Calculated properties

When a neutral Sc vacancy (site 3 of 3) in ScAlN2 (space group Cm) (36-atom cell, from the pure elements) is calculated with SCAN (remark: doubtful: it includes the strain energy of another functional's geometry), the formation enthalpy is 9.1 eV.
When neutral Se_Ge in Ni3GeSe4 (space group I-42m) (32-atom cell, chemical potentials of the pure elements) is calculated with r2SCAN, the formation enthalpy is 1.3 eV.
We ran BLYP on a neutral Cr vacancy in MnCr2TeO8 (space group Cmmm) (24-atom cell, from the pure elements) (remark: not the ground state; doubtful: it includes the strain energy of another functional's geometry) and found that its formation enthalpy is 5.7 eV.
We ran rev-vdW-DF2 on a neutral Pt-on-Au antisite (site 2 of 3) in PtAu2Cu3 (space group C2/m) (36-atom cell, from the pure elements) (remark: doubtful: it includes the strain energy of another functional's geometry) and found that its formation enthalpy is -0.2 eV.
When neutral N_i in Mo2W3Nb3 (space group Immm) (32-atom cell, chemical potentials of the pure elements) is calculated with r2SCAN+D3(BJ)-ATM, the formation enthalpy is -0.5 eV.
We ran PBEsol on neutral V_Cu (next to 11 Cu and 1 Sb) in Cu8Sb (space group I4/mmm) (Cu-rich case, periodic cell with 27 atoms) and found that its formation enthalpy is 1.0 eV.
When neutral Pd_Rh in Pd3Rh (space group Pm-3m) (Pd-rich case, periodic cell with 32 atoms) is calculated with r2SCAN, the formation enthalpy is 0.0 eV.
We ran r2SCAN on neutral V_Ge in GaZr4GeC2 (space group P-6m2) (32-atom cell, chemical potentials of the pure elements) (remark: doubtful) and found that its formation enthalpy is 2.3 eV.
We ran PBEsol on a neutral O vacancy (site 1 of 6) in HfTi2O6 (space group P1) (36-atom cell, from the pure elements) and found that its formation enthalpy is 4.9 eV.
We ran SCAN+rVV10 on neutral Zr_Bi in Bi2TiZr6 (space group P31m) (27-atom cell, chemical potentials of the pure elements) (remark: doubtful: it includes the strain energy of another functional's geometry) and found that its formation enthalpy is 2.7 eV.
We ran r2SCAN on neutral B_Rh in Rh2LaB2N (space group I4/mmm) (30-atom cell, chemical potentials of the pure elements) and found that its formation enthalpy is 3.6 eV.
We ran LDA on neutral V_Ge in AlAgGeS4 (space group I-4) (35-atom cell, chemical potentials of the pure elements) (remark: doubtful: it includes the strain energy of another functional's geometry) and found that its formation enthalpy is 3.3 eV.
When neutral V_Al (site 3 of 4) in Al2In2N3As (space group Pm) (32-atom cell, chemical potentials of the pure elements) is calculated with r2SCAN, the formation enthalpy is 5.8 eV.
When neutral Ba_i in SnVBaF6 (space group P1) (27-atom cell, chemical potentials of the pure elements) is calculated with HSE06 (remark: doubtful: it includes the strain energy of another functional's geometry), the formation enthalpy is 0.7 eV.
When neutral V_Sb (next to 2 Y) in YBa3Sb3 (space group C2/c) (28-atom cell, chemical potentials of the pure elements) is calculated with r2SCAN, the formation enthalpy is 3.9 eV.
When neutral V_Ag in AgIrMo5Ti (space group Pmm2) (32-atom cell, chemical potentials of the pure elements) is calculated with r2SCAN, the formation enthalpy is 1.5 eV.